monoclinic YMg₂Au₈ (space group C2/m) by r2SCAN -> ratio of absorption cross-section to particle volume for a small sphere suspended in water at wavelengths of 400 to 700 nm 21 μm²/μm³, ratio of absorption cross-section to particle volume for a small sphere suspended in water at wavelengths of 700 to 1350 nm 3.5 μm²/μm³
tetragonal Y₃Pt₅Cu₂ (space group P4/mbm) by r2SCAN -> ratio of absorption cross-section to particle volume for a small sphere suspended in water at wavelengths of 400 to 700 nm 20 μm²/μm³, ratio of absorption cross-section to particle volume for a small sphere suspended in water at wavelengths of 700 to 1350 nm 4.6 μm²/μm³
orthorhombic Sr₂IrCuGa₄ (space group Amm2) by r2SCAN -> ratio of absorption cross-section to particle volume for a small sphere suspended in water at wavelengths of 400 to 700 nm 24 μm²/μm³, ratio of absorption cross-section to particle volume for a small sphere suspended in water at wavelengths of 700 to 1350 nm 5.4 μm²/μm³
orthorhombic Ca₃Pt₃Zn (space group Cmcm) by r2SCAN -> ratio of absorption cross-section to particle volume for a small sphere suspended in water at wavelengths of 400 to 700 nm 25 μm²/μm³, ratio of absorption cross-section to particle volume for a small sphere suspended in water at wavelengths of 700 to 1350 nm 7.3 μm²/μm³
orthorhombic MoCrCo (space group Imma) by r2SCAN -> ratio of absorption cross-section to particle volume for a small sphere suspended in water at wavelengths of 400 to 700 nm 8.2 μm²/μm³, ratio of absorption cross-section to particle volume for a small sphere suspended in water at wavelengths of 700 to 1350 nm 2.6 μm²/μm³
tetragonal HfV₂ (space group I4/mmm) by r2SCAN -> ratio of absorption cross-section to particle volume for a small sphere suspended in water at wavelengths of 400 to 700 nm 13 μm²/μm³, ratio of absorption cross-section to particle volume for a small sphere suspended in water at wavelengths of 700 to 1350 nm 5.9 μm²/μm³
tetragonal Co₃RhAl₄ (space group P4/mmm) by r2SCAN -> ratio of absorption cross-section to particle volume for a small sphere suspended in water at wavelengths of 400 to 700 nm 19 μm²/μm³, ratio of absorption cross-section to particle volume for a small sphere suspended in water at wavelengths of 700 to 1350 nm 7.1 μm²/μm³
tetragonal Sc₂AgAu₃ (space group P4mm) by r2SCAN -> ratio of absorption cross-section to particle volume for a small sphere suspended in water at wavelengths of 400 to 700 nm 17 μm²/μm³, ratio of absorption cross-section to particle volume for a small sphere suspended in water at wavelengths of 700 to 1350 nm 6.5 μm²/μm³
orthorhombic Dy₃Cu₄Sn₄ (space group Immm) by r2SCAN -> ratio of absorption cross-section to particle volume for a small sphere suspended in water at wavelengths of 400 to 700 nm 12 μm²/μm³, ratio of absorption cross-section to particle volume for a small sphere suspended in water at wavelengths of 700 to 1350 nm 4.9 μm²/μm³
orthorhombic Ag₇Ga₂Al₂ (space group Imm2) by r2SCAN -> ratio of absorption cross-section to particle volume for a small sphere suspended in water at wavelengths of 400 to 700 nm 16 μm²/μm³, ratio of absorption cross-section to particle volume for a small sphere suspended in water at wavelengths of 700 to 1350 nm 3.7 μm²/μm³
cubic HfCo₄Cu (space group F-43m) by r2SCAN -> ratio of absorption cross-section to particle volume for a small sphere suspended in water at wavelengths of 400 to 700 nm 15 μm²/μm³, ratio of absorption cross-section to particle volume for a small sphere suspended in water at wavelengths of 700 to 1350 nm 3.6 μm²/μm³
La3Pd2Al4 (space group C2/m) by r2SCAN -> ratio of absorption cross-section to particle volume for a small sphere suspended in water at wavelengths of 400 to 700 nm 18 μm²/μm³, ratio of absorption cross-section to particle volume for a small sphere suspended in water at wavelengths of 700 to 1350 nm 4.9 μm²/μm³
hexagonal TiTaCAs (space group P6₃mc) by r2SCAN -> ratio of absorption cross-section to particle volume for a small sphere suspended in water at wavelengths of 400 to 700 nm 13 μm²/μm³, ratio of absorption cross-section to particle volume for a small sphere suspended in water at wavelengths of 700 to 1350 nm 4.9 μm²/μm³
ZrNbPd14 (space group P4/mmm) by r2SCAN -> ratio of absorption cross-section to particle volume for a small sphere suspended in water at wavelengths of 400 to 700 nm 11 μm²/μm³, ratio of absorption cross-section to particle volume for a small sphere suspended in water at wavelengths of 700 to 1350 nm 4.0 μm²/μm³
orthorhombic SrIrAs₂ (space group Cmcm) by r2SCAN -> ratio of absorption cross-section to particle volume for a small sphere suspended in water at wavelengths of 400 to 700 nm 21 μm²/μm³, ratio of absorption cross-section to particle volume for a small sphere suspended in water at wavelengths of 700 to 1350 nm 9.1 μm²/μm³
Ta2Rh4Zn3 (space group C2/m) by r2SCAN -> ratio of absorption cross-section to particle volume for a small sphere suspended in water at wavelengths of 400 to 700 nm 10 μm²/μm³, ratio of absorption cross-section to particle volume for a small sphere suspended in water at wavelengths of 700 to 1350 nm 4.1 μm²/μm³
orthorhombic Ta₁₄WSn (space group Cmmm) by r2SCAN -> ratio of absorption cross-section to particle volume for a small sphere suspended in water at wavelengths of 400 to 700 nm 15 μm²/μm³, ratio of absorption cross-section to particle volume for a small sphere suspended in water at wavelengths of 700 to 1350 nm 4.9 μm²/μm³
monoclinic HgIn₃F₃ (space group P2₁/m) by r2SCAN+rVV10 -> ratio of absorption cross-section to particle volume for a small sphere suspended in water at wavelengths of 400 to 700 nm 14 μm²/μm³, ratio of absorption cross-section to particle volume for a small sphere suspended in water at wavelengths of 700 to 1350 nm 4.9 μm²/μm³
ZrPtZn (space group Pnma) by r2SCAN -> ratio of absorption cross-section to particle volume for a small sphere suspended in water at wavelengths of 400 to 700 nm 17 μm²/μm³, ratio of absorption cross-section to particle volume for a small sphere suspended in water at wavelengths of 700 to 1350 nm 4.4 μm²/μm³
hexagonal La₂Zn₆Si₃ (space group P-62m) by r2SCAN -> ratio of absorption cross-section to particle volume for a small sphere suspended in water at wavelengths of 400 to 700 nm 9.3 μm²/μm³, ratio of absorption cross-section to particle volume for a small sphere suspended in water at wavelengths of 700 to 1350 nm 2.7 μm²/μm³
TbGa2 (space group P6/mmm) by r2SCAN -> ratio of absorption cross-section to particle volume for a small sphere suspended in water at wavelengths of 400 to 700 nm 13 μm²/μm³, ratio of absorption cross-section to particle volume for a small sphere suspended in water at wavelengths of 700 to 1350 nm 7.2 μm²/μm³
tetragonal Cu₃NiS₄ (space group I-42m) by r2SCAN -> ratio of absorption cross-section to particle volume for a small sphere suspended in water at wavelengths of 400 to 700 nm 56 μm²/μm³, ratio of absorption cross-section to particle volume for a small sphere suspended in water at wavelengths of 700 to 1350 nm 4.9 μm²/μm³
Zr2Ni2Cu (space group Immm) by r2SCAN -> ratio of absorption cross-section to particle volume for a small sphere suspended in water at wavelengths of 400 to 700 nm 14 μm²/μm³, ratio of absorption cross-section to particle volume for a small sphere suspended in water at wavelengths of 700 to 1350 nm 4.6 μm²/μm³
tetragonal Nb₃Si₂ (space group P4/mbm) by r2SCAN -> ratio of absorption cross-section to particle volume for a small sphere suspended in water at wavelengths of 400 to 700 nm 13 μm²/μm³, ratio of absorption cross-section to particle volume for a small sphere suspended in water at wavelengths of 700 to 1350 nm 4.7 μm²/μm³
monoclinic V₄WRh (space group C2/m) by r2SCAN -> ratio of absorption cross-section to particle volume for a small sphere suspended in water at wavelengths of 400 to 700 nm 9.6 μm²/μm³, ratio of absorption cross-section to particle volume for a small sphere suspended in water at wavelengths of 700 to 1350 nm 3.1 μm²/μm³
Mg2Pt3Al2 (space group R-3m) by r2SCAN -> ratio of absorption cross-section to particle volume for a small sphere suspended in water at wavelengths of 400 to 700 nm 21 μm²/μm³, ratio of absorption cross-section to particle volume for a small sphere suspended in water at wavelengths of 700 to 1350 nm 5.6 μm²/μm³
hexagonal SrLaPd₄In₂ (space group P-6m2) by r2SCAN -> ratio of absorption cross-section to particle volume for a small sphere suspended in water at wavelengths of 400 to 700 nm 29 μm²/μm³, ratio of absorption cross-section to particle volume for a small sphere suspended in water at wavelengths of 700 to 1350 nm 5.8 μm²/μm³
tetragonal Sc₄Ru₃Au (space group P4/mmm) by r2SCAN -> ratio of absorption cross-section to particle volume for a small sphere suspended in water at wavelengths of 400 to 700 nm 17 μm²/μm³, ratio of absorption cross-section to particle volume for a small sphere suspended in water at wavelengths of 700 to 1350 nm 6.2 μm²/μm³
monoclinic Sr₄Ga₂Bi₅ (space group P2/m) by r2SCAN+rVV10 -> ratio of absorption cross-section to particle volume for a small sphere suspended in water at wavelengths of 400 to 700 nm 15 μm²/μm³, ratio of absorption cross-section to particle volume for a small sphere suspended in water at wavelengths of 700 to 1350 nm 8.6 μm²/μm³
tetragonal La₂PdAu₃Sn₄ (space group P-4m2) by r2SCAN -> ratio of absorption cross-section to particle volume for a small sphere suspended in water at wavelengths of 400 to 700 nm 17 μm²/μm³, ratio of absorption cross-section to particle volume for a small sphere suspended in water at wavelengths of 700 to 1350 nm 6.2 μm²/μm³
tetragonal CaRuSn (space group P4/nmm) by r2SCAN -> ratio of absorption cross-section to particle volume for a small sphere suspended in water at wavelengths of 400 to 700 nm 16 μm²/μm³, ratio of absorption cross-section to particle volume for a small sphere suspended in water at wavelengths of 700 to 1350 nm 5.6 μm²/μm³
orthorhombic Y₂ZnIn₃ (space group Fmmm) by r2SCAN -> ratio of absorption cross-section to particle volume for a small sphere suspended in water at wavelengths of 400 to 700 nm 13 μm²/μm³, ratio of absorption cross-section to particle volume for a small sphere suspended in water at wavelengths of 700 to 1350 nm 5.5 μm²/μm³